crystal & space group & system & method & remark & result \\
\hline
InCuAg$_2$ & Imm2, #44 & - & r2SCAN & - & N(E) within ~0.2 eV of E$_F$ 0.276 states/eV per atom; ⟨v$_F$⟩ 12.90 10⁵ m/s; direction-averaged Drude plasma frequency 8.801 eV; orientation-averaged ρλ product 8.632 10⁻¹⁶ Ω m² \\
TaVW2 & Imm2 & - & r2SCAN & - & N(E) within ~0.2 eV of E$_F$ 0.789 states/eV per atom; ⟨v$_F$⟩ 4.852 10⁵ m/s; direction-averaged Drude plasma frequency 6.415 eV; orientation-averaged ρλ product 7.302 10⁻¹⁶ Ω m² \\
AgNCO & P2$_1$/m, #11 & uniaxial strain ε = -3% along [100] & r2SCANh & - & calculated band gap 4.15 eV \\
WV & Fd$\bar{3}$m, #227 & with the lattice vectors of TaW & HSE06 & - & N(E) within ~0.2 eV of E$_F$ 0.803 states/eV per atom; ⟨v$_F$⟩ 6.458 10⁵ m/s \\
SnAgBaNaS$_4$ & I$\bar{4}$, #82 & - & PBEsol & - & ε(0) 12.3 \\
Co$_2$MoTa & Cmmm, #65 & - & PBEsol & - & K$_0$ 262 GPa \\
Zn$_2$CdMgS$_4$ & Cm, #8 & - & r2SCAN & - & D$_{calc}$ 3.788 g/cm³; mean distance to the closest neighbouring atom 2.374 angstrom; a-axis lattice constant 13.06 angstrom; lattice constant b 3.928 angstrom; cell length c 6.864 angstrom; angle between the a and c axes of the conventional cell 99.77 degrees \\
MgTe & R$\bar{3}$m, #166 & uniaxial strain ε = +1% along [11$\bar{2}$0] & vdW-DF & - & elastic strain energy 0.404 meV per atom; uniaxial tensile stress (negative in compression) 0.328 GPa \\
HgRuSrH$_6$ & R3m, #160 & - & PBE0 & without LO-TO splitting & highest Γ-point phonon frequency 1889 cm-1 \\
tulameenite (CuPt$_2$Fe) & - & - & HSE06 & - & magnetic moment per atom 0.98 μB per atom \\
Ga$_3$PAsSb & P3m1, #156 & - & PBEsol & - & formation enthalpy -0.23 eV per atom \\
ZrTi4HfN6 & P3m1 & - & PET-OMAD-S (machine-learned potential) & - & average volume per atom 10.1 Å^3/atom \\